First-principles data

## Cu1 La2 Pd2 in No. 71
GGA-PBEsol results
remark: without LO-TO splitting
highest Γ-point phonon frequency: 185 cm-1

## Hf1 Nb11 in No. 65
GGA-PBEsol results
remark: without LO-TO splitting
highest Γ-point phonon frequency: 212 cm-1